DFT results

Crystal  System  Functional  Remark  IR intensity per cell with the field normal to the surface [km/mol]
low-cristobalite SiO2(101) (single-silanol coverage: 4.9 nm⁻²)  band of the symmetric C-H stretch of CH2 bonded to C and Mo (one mode per cell) at the reacting site after the step O-MoCl4* + BEt3 → O-MoEtCl3* + BEt2Cl (earlier: MoCl5 binds at O-H and loses Cl as HCl), 1.6 nm² cell  r2SCAN+rVV10  not checked against measurements; the product may have lower forms  3.8